* Ba₈Pt₅ in Amm2: r2SCAN distance between the nearest barium and platinum atoms 3.11 angstrom
* Y6Co2Bi in Immm: r2SCAN nearest-neighbour Co–Co distance 2.21 angstrom, distance between the nearest yttrium and cobalt atoms 2.73 angstrom, distance between the nearest yttrium and bismuth atoms 3.15 angstrom
* La₃Ir₃Zn₂ in Cmcm: r2SCAN distance between the nearest iridium and zinc atoms 2.57 angstrom, distance between the nearest lanthanum and iridium atoms 2.91 angstrom
* Ag2PbThBr8 in P-1: r²SCAN+rVV10 distance between the nearest silver and bromine atoms 2.59 angstrom, distance between the nearest thorium and bromine atoms 2.82 angstrom, distance between the nearest lead and bromine atoms 2.98 angstrom
* Ba₃NpHf₂O₉ in P-3m1: r2SCAN distance between the nearest hafnium and oxygen atoms 2.07 angstrom, distance between the nearest neptunium and oxygen atoms 2.22 angstrom, distance between the nearest barium and oxygen atoms 2.98 angstrom
* K4Ca(CN2)3 in Im-3m: r2SCAN distance between the nearest carbon and nitrogen atoms 1.24 angstrom, distance between the nearest calcium and nitrogen atoms 2.58 angstrom, distance between the nearest potassium and nitrogen atoms 2.78 angstrom
* FePt₄ in C2: r2SCAN distance between the nearest iron and platinum atoms 2.67 angstrom
* Mg3ZnV8O16 in C2: r²SCAN+U distance between the nearest magnesium and oxygen atoms 1.96 angstrom, distance between the nearest zinc and oxygen atoms 1.96 angstrom, distance between the nearest vanadium and oxygen atoms 2.00 angstrom